Simulation summary

DFT (PBE) gives Mn2PtNi5 (space group P4/mmm, No. 123) a net magnetic moment of 1.19 μB/atom.
r2SCAN+D4 predicts that Er (space group Fm-3m, No. 225) ([001] axis strained uniaxially by -1.6%) has a net magnetic moment of 2.94 μB/atom. As measured, unstrained Er (phase not stated) has a saturation moment per atom of 9.1 μB (at ~0 K, easy axis 30° to c).
r2SCAN meta-GGA gives Mn6AgNi (space group P4/mmm, No. 123) (remark: doubtful) a net magnetic moment of 1.66 μB/atom.
DFT (PBE) gives L12 Pt3Mn (moments aligned ferromagnetically) a net magnetic moment of 1.07 μB/atom. Experimentally, Pt3Mn (Cu3Au type, Pm-3m) has a saturation moment per atom of 1.03 μB (77 K).
r2SCAN meta-GGA predicts that Cs2CuFeF6 (space group P-3m1) has a net magnetic moment of 0.50 μB/atom.
DFT-LDA gives MnZn (space group Pm-3m, No. 221) a net magnetic moment of 1.33 μB/atom.
DFT (PBE) gives Ca2FeSbO6 (space group P21/m, No. 11) (+1.5% (100) biaxial strain) (remark: not the ground state) a net magnetic moment of 0.48 μB/atom.
SCAN predicts that CdV2Se4 (space group Fd-3m, No. 227) (using the CdCr2Se4 cell parameters) has a net magnetic moment of 0.57 μB/atom.
r2SCAN meta-GGA gives Fe2Co3Ni3 (space group P-4m2) (+1% biaxial strain in the (001) plane) a net magnetic moment of 1.58 μB/atom.
r2SCAN meta-GGA gives Sr3FeNiO6 (space group R-3c, No. 167) a net magnetic moment of 0.36 μB/atom.
DFT (PBEsol) predicts that Co3Al2GeO8 (space group Imm2) (-0.75% uniaxial strain along [100]) has a net magnetic moment of 0.10 μB/atom.
DFT (PBEsol) gives IrRh2Co9 (space group P-62m, No. 189) (+0.75% (0001) biaxial strain) a net magnetic moment of 1.38 μB/atom.